Simulation summary

MnAu3Zn5 (P63/mcm) | r²SCAN | magnetic moment: 0.0 μB per atom